Calculated properties

Formula  Symmetry  System  Method  Remark  Result  measured
CsKPdF6  F-43m  -  LDA  -  formation energy -2.31 eV per atom  -
Hf5Al2C3  No. 166  at p = 4 GPa  GGA-PBE  -  change in volume -2.520 %  -
cubic SrTiO3  No. 221  -  GGA-PBEsol  -  formation energy -3.24 eV per atom  formation enthalpy -397 kcal/mol, or -3.44 eV/atom (perovskite, 298 K)
Sb8Te3Se9  No. 6  -1% uniaxial strain parallel to [010]  HSE  -  calculated smallest direct gap 0.936 eV  -
MgLu2Ga  No. 225  -  MACE-MPA-0 (machine-learned potential)  -  lowest optical phonon at the zone centre (negative if imaginary) 75.67 cm⁻¹  -
SiGe  No. 156  (10-10) plane strained biaxially by +2%, remaining dimensions unchanged  r²SCAN  -  hole mass (harmonic mean over directions) 0.124 m_e; energy relative to the unstrained cell 10.89 meV/atom; mean in-plane stress, positive in tension 3.901 GPa  -
GeSiO4  Cm  -2% biaxial strain in the (100) plane  GGA-PBE  doubtful  hole mass (harmonic mean over directions) 4.546 m_e  -
VNbC2  No. 187  -  GGA-PBEsol  -  volume 10.1 Å³ per atom  -